DFT results

Compound  Space group  Case  Theory  Hole effective mass (harmonic mean over directions) [m₀]  Strain energy Es [meV atom⁻¹]  σ (uniaxial, tension positive) [GPa]
monoclinic NbS2Cl2  C2/m, #12  uniaxially strained by -2.4% along [100]  r2SCAN+D3(BJ)  2.354  3.045  -1.790